crystal	system	method	remark	result
Li-Hf co-doped wurtzite GaN with 4.17% Li and 8.33% Hf on the cation sites	zero pressure, one Ga₄₂Hf₄Li₂N₄₈ SQS	DFT-PBEsol	the same calculation in r2SCAN+rVV10 missed its lab check	high-frequency dielectric constant perpendicular to the c axis 6.03; electronic contribution-only relative permittivity ε∞,33, 3 ∥ c 6.24
a-SiO₂ with a surface OH coverage of 4.1 per nm²	reaction [CHO2]* + Mo(CO)6 → [CHO2]Mo(CO)5* + CO at a full inhibitor layer of HCOOH (bound by HCOOH + OH* → CHO2* + H2O; 4.1 per nm²), 10 Pa gas pressure, 1.45 nm² cell	transition-state theory on ωB97M-V//r2SCAN+rVV10	not checked against measurements; from a constrained structure, not a true saddle; one patch of a glass that a learned potential made; the slab has a lower form; with estimated vibrations	log10 of the net rate per site in s⁻¹ at 150 °C, ignoring competing reactions -9.6; log10 of the net rate per site in s⁻¹ at 250 °C, ignoring competing reactions -7.7; log10 of the net rate per site in s⁻¹ at 350 °C, ignoring competing reactions -6.4
an intermediate of the gas-phase silylation Rh(EtCp)(chd) + SiH4 → Rh(SiH3)(chd) + EtCpH	singlet, whose only reacting bonds are the old Rh-C and the new Rh-Si; EtCpH: 1-ethylcyclopentadiene, chd: 1,3-cyclohexadiene	ωB97X-D3(BJ)	-	Rh–C distance (bond broken in the reaction) 2.18 Å; Mayer bond order of the Rh–C bond broken in the reaction 1.83; H–Si distance (bond broken in the reaction) 2.15 Å; Mayer bond order of the H–Si bond broken in the reaction 0.20; d(Rh–Si) for the bond formed by the reaction 2.29 Å; Rh-Si Mayer bond order (bond formed by the reaction) 0.84
P42/nmc-phase Hf₀.₅Zr₀.₅O₂ whose cation sites are 3.12% Be and whose O sites are 1.56% vacant, the vacancies compensating the dopant	epitaxially strained to the (001) plane of the polar phase at 0% biaxial strain, in its own lowest-energy orientation, single Zr₁₆Hf₁₅BeO₆₃ SQS	r2SCAN+rVV10	not checked against measurements; the tetragonal cell is distorted, and is tetragonal only on average	tr(ε∞)/3 4.82